| crystal | space group | functional | result |
|---|---|---|---|
| monoclinic InZrCl5 | #15 | r2SCAN+rVV10 | average volume per atom 27.9 Å3/atom |
| trigonal Rb2Pt(OH)6 | #147 | r2SCAN+rVV10 shifted to the HSE06 gap | n(E ⊥ c) at 589 nm 1.75; n (E ∥ c, λ = 589 nm) 1.81 |
| monoclinic Rb2CaThTe4 | #10 | r2SCAN+rVV10 | b-axis hole effective mass 0.59 mₑ; hole mass 4° off the a-axis 1.0 mₑ; effective mass of holes at 4° to the ab-plane normal 3.1 mₑ |
| orthorhombic Rb2CuMgF6 | #47 | r2SCAN+U | ΔE_f -2.96 eV/atom |